SnCo₂Fe₂ [#166] was studied in PBEsol+SOC, where its density of states within about 0.2 eV of the Fermi level equals 0.789 states/eV per atom, its largest spin moment on one atom equals 2.556 μB and its largest orbital moment on one atom, in size equals 0.062 μB.

Ta₈V [#139] (keeping the VMo₈ lattice) was studied in DFT-PBEsol, where its density of states within about 0.2 eV of the Fermi level equals 1.168 states/eV per atom, its shear modulus (Hill average) equals 96.94 GPa, its Young's modulus (Hill average) equals 264.7 GPa, its elastic constant C11 equals 452.9 GPa, its elastic constant C12 equals 268.2 GPa and its elastic constant C13 equals 262.9 GPa.

Within DFT-HSE06, α-cobalt metal [#194] (ε_[11̄00] = -0.8%, uniaxial) is found to have a density of states within about 0.2 eV of the Fermi level of 0.503 states/eV per atom, a spin polarisation near the Fermi level of -62.31 % and a largest spin moment on one atom of 2.045 μB. As measured, unstrained Co (P63/mmc) has an ordered moment of 1.72 μB (for Co, 0 K, neutron diffraction).

Mo₄C₃ [#166] was studied in DFT-r2SCAN, where its density of states within about 0.2 eV of the Fermi level equals 0.470 states/eV per atom, its shear modulus (Hill average) equals 121.0 GPa, its Young's modulus (Hill average) equals 316.7 GPa, its elastic constant C11 equals 472.1 GPa, its elastic constant C12 equals 168.8 GPa and its elastic constant C13 equals 181.6 GPa.

MnEu₂H₆ [#164] was studied in TM, where its density of states within about 0.2 eV of the Fermi level equals 1.635 states/eV per atom, its spin polarisation near the Fermi level equals 91.61 % and its largest spin moment on one atom equals 6.416 μB.

Within r2SCAN+rVV10, Mo₂Nb₂CN₃ [#156] (ε_[0001] = -1.2%, uniaxial) is found to have a density of states within about 0.2 eV of the Fermi level of 0.385 states/eV per atom.

Within DFT-HSE06, CuAuO₂ [#166] is found to have a density of states within about 0.2 eV of the Fermi level of 0.331 states/eV per atom and a mean Fermi velocity of 4.632 10⁵ m/s.

Cu₂MgSiTe₄ [#38] (keeping the MgCu₂GeTe₄ lattice) was studied in optPBE-vdW, where its density of states within about 0.2 eV of the Fermi level equals 0.300 states/eV per atom.

Ta3Zr2Fe2 [C2/m] (+1.2% biaxial strain in the (001) plane) was studied in SCAN+rVV10, where its density of states within about 0.2 eV of the Fermi level equals 0.902 states/eV per atom.

Within DFT-PBEsol, FeYGe [#129] is found to have a density of states within about 0.2 eV of the Fermi level of 1.029 states/eV per atom.

RuTiHf₂ [#123] was studied in WC, where its density of states within about 0.2 eV of the Fermi level equals 1.315 states/eV per atom and its mean Fermi velocity equals 2.865 10⁵ m/s.

Within vdW-DF3-opt2, simple cubic elemental tin is found to have a density of states within about 0.2 eV of the Fermi level of 0.600 states/eV per atom and a mean Fermi velocity of 13.11 10⁵ m/s.

Within DFT-PBEsol, Nb4Ge3 [I4/mmm] (on the lattice of Nb4Sn3) is found to have a density of states within about 0.2 eV of the Fermi level of 0.713 states/eV per atom.

Within LDA+U, CuO2 [Cmcm] is found to have a density of states within about 0.2 eV of the Fermi level of 0.950 states/eV per atom.

Zn₆La₂Ca [#191] (ε_[0001] = +1.5%, uniaxial) was studied in DFT-r2SCAN, where its density of states within about 0.2 eV of the Fermi level equals 0.732 states/eV per atom, its energy relative to the unstrained cell equals 0.684 meV/atom and its uniaxial stress, positive in tension equals 0.663 GPa.

Within GFN1-xTB (tight binding), SiC [P-4m2] is found to have a density of states within about 0.2 eV of the Fermi level of 0.349 states/eV per atom.

W₆MoTa [#65] was studied in LDA (VWN) (remark: doubtful), where its density of states within about 0.2 eV of the Fermi level equals 0.414 states/eV per atom.

ZnSr₂Ba₂ [#139] (+2.25% axial strain along [100] at fixed cross-section) was studied in DFT (LDA), where its density of states within about 0.2 eV of the Fermi level equals 1.237 states/eV per atom.

FeNb₆Sb₂ [#189] was studied in DFT-PBEsol, where its density of states within about 0.2 eV of the Fermi level equals 0.724 states/eV per atom, its shear modulus (Hill average) equals 69.37 GPa, its Young's modulus (Hill average) equals 184.6 GPa, its elastic constant C11 equals 286.9 GPa, its elastic constant C12 equals 148.7 GPa and its elastic constant C13 equals 129.9 GPa.

Al₃Cu₃Ru [#160] (ε_[112̄0] = +1%, uniaxial) was studied in HISS, where its density of states within about 0.2 eV of the Fermi level equals 0.331 states/eV per atom, its energy relative to the unstrained cell equals 0.780 meV/atom and its uniaxial stress, positive in tension equals 1.372 GPa.

Pd₂GeSi [#4] (keeping the Ni₂GeSi lattice) was studied in LAK, where its density of states within about 0.2 eV of the Fermi level equals 0.253 states/eV per atom.

Within DFT-PBEsol, AgIrHf [#63] (keeping the HfIrCu lattice) is found to have a density of states within about 0.2 eV of the Fermi level of 0.403 states/eV per atom, a shear modulus (Hill average) of 85.28 GPa, a Young's modulus (Hill average) of 231.7 GPa, a Poisson's ratio (Hill average) of 0.359, a longitudinal speed of sound in a polycrystal of 4.804 km/s and a transverse speed of sound in a polycrystal of 2.255 km/s.

AlNiWTa [#216] was studied in DFT-PBEsol, where its density of states within about 0.2 eV of the Fermi level equals 0.714 states/eV per atom, its mean Fermi velocity equals 2.044 10⁵ m/s, its shear modulus (Hill average) equals 60.00 GPa, its Young's modulus (Hill average) equals 163.9 GPa, its elastic constant C11 equals 268.2 GPa and its elastic constant C12 equals 171.1 GPa.

Within DFT-PBEsol, Mg₃Ag₂CuY₃ [#189] is found to have a density of states within about 0.2 eV of the Fermi level of 0.855 states/eV per atom.

GaNi₆Ti [#123] (strained +1.8% in shear between [100] and [001]) was studied in DFT-HSE06, where its density of states within about 0.2 eV of the Fermi level equals 0.480 states/eV per atom, its energy relative to the unstrained cell equals 1.495 meV/atom and its shear stress equals 2.367 GPa.

Within SCAN, Y₄SiGeSe₂ [#65] is found to have a density of states within about 0.2 eV of the Fermi level of 0.174 states/eV per atom.

Within DFT-HSE06, Sn₃Au₃AgIn₂ [#156] (keeping the In₂CuAu₃Sn₃ lattice) (remark: doubtful) is found to have a density of states within about 0.2 eV of the Fermi level of 0.251 states/eV per atom.

Cr₂La₂C₃ [#12] was studied in WC, where its density of states within about 0.2 eV of the Fermi level equals 0.659 states/eV per atom.

Within DFT-PBEsol, NbCu [#221] (keeping the CuHf lattice) is found to have a density of states within about 0.2 eV of the Fermi level of 0.727 states/eV per atom and a mean Fermi velocity of 3.660 10⁵ m/s.

TaAs (tantalum monoarsenide) [#62] was studied in MGGAC, where its density of states within about 0.2 eV of the Fermi level equals 0.372 states/eV per atom.

Ti₆O [#162] (under biaxial strain of -3.6% in the (112̄0) plane) was studied in DFT-r2SCAN, where its density of states within about 0.2 eV of the Fermi level equals 0.743 states/eV per atom and its mean in-plane stress, positive in tension equals -9.913 GPa.

MnFe₅GeGa [#38] was studied in rMS-RPBEl, where its density of states within about 0.2 eV of the Fermi level equals 0.711 states/eV per atom, its spin polarisation near the Fermi level equals 14.16 % and its largest spin moment on one atom equals 2.306 μB.